Formula & Case & Method & Closest approach of the molecule's O to any surface Zr atom [Å] & Ru height of the precursor above the pristine layer's top heavy atom [Å] & net Bader charge of the adsorbed molecule [e] \\
\hline
hydroxylated monoclinic ZrO2(-111) facet bearing 4.5 bridging OH groups per square nanometer & tricarbonyl(trimethylenemethane)ruthenium adsorbed on a full inhibitor layer of butanethiol (bound by BuSH + OH* → C4H9S* + H2O; 3.0 per nm²), slab cell with a surface area of 1.33 nm² & r2SCAN+rVV10 & 2.81 & -1.8 & -0.05 \\